| compound | system | method | remark | result |
|---|---|---|---|---|
| CH₃O/Mo(321) | surface cell area 1.11 nm² | RPBE//rev-vdW-DF2 | - | average formation energy per adsorbate at a coverage of 11.7 nm⁻², relative to gas-phase CH₄, H₂O and H₂ 1.12 eV |
| layer of atomic fluorine adsorbed on silicon-terminated C49-TiSi₂(021) (cell axes ordered a < c < b) | surface cell area 1.36 nm² | rev-vdW-DF2 | not checked against measurements; the surface itself rearranges; at best metastable in rev-vdW-DF2; may be far too high, as forms that rebuild the surface were set aside | average formation energy per adsorbate at a coverage of 22.1 nm⁻², relative to gas-phase F₂ -3.77 eV |